First-principles data

r²SCAN predicts that a (0001) slab of technetium platinum boride (TcPt$_3$B) (space group P3m1, trigonal) has a surface energy per unit area of 1.64 J/m². HSE predicts that copper aluminum rhodium oxide (Cu$_2$AlRhO$_4$) (space group R$\bar{3}$m, rhombohedral) has a computed min. direct gap of 3.42 eV. r²SCAN gives Co$_2$Eu$_2$NSi (space group Immm, orthorhombic) (remark: the magnetic order is undecided) a largest atomic magnetic moment of 6.59 μB, a volume magnetization μ$_{0M}$ of 1.32 T, a magnitude of the spin polarization at the Fermi level of 64 % and an energy change from FM to the most stable non-FM ordering of -9 meV per magnetic atom. VASP (PBE-MBD) predicts that SiH2BrI has a lattice energy of 46.3 kJ/mol, a molar volume of 74.0 cm³/mol and a mass per unit volume of 3.20 g/cm³. Our DFT code (PBEsol) gives Si: silicon with 1 B and 3 N added, and 3 Si removed, structure 51a879 a ΔE vs. initial structure of 0.97 eV. r2SCAN+rVV10 gives INbO$_6$ (space group R$\bar{3}$, rhombohedral) a computed E$_g$ of 2.24 eV. HSE06 with charged-cell correction predicts that aluminum-doped 4H-SiC with a doping concentration of 10^17.8 cm⁻³, annealed at 1200 °C after growth at 1600 °C, an anion share of 1 and a hydrogen pressure of 10^−1 bar (remark: hydrogen from H2 or its compound with the anion, whichever gives it the lower chemical potential) has an acceptor energy level of 0.213 eV. r²SCAN predicts that AcInGe (space group Imma) has a magnetization M of 0.00 μB per atom. HSE06+D3 gives BiF$_{12}$O$_4$Sb$_3$ (space group P1, triclinic) a volume per atom of 14.0 Å³ per atom. DFT-LDA predicts that Al$_3$BO$_6$ (space group P2$_1$, monoclinic) has a crystallographic density D$_x$ of 3.87 g/cm³. r²SCAN gives radium aluminum germanide (RaAl$_2$Ge$_2$) (space group I4/mmm, tetragonal) a volume per atom of 24.8 Å³ per atom. r2SCAN+rVV10 predicts that Cl$_2$F$_2$Th (space group R$\bar{3}$m, rhombohedral) has a magnetization M of 0.00 μB per atom.